Computed values

* tetragonal KH₂I₂ (P-4m2), start: HSE06: GW (G₀W₀@HSE06) calculated VBM–CBM gap 2.96 eV
* RbAuTe (Pmma): DFT (r2SCAN) calculated VBM–CBM gap 1.58 eV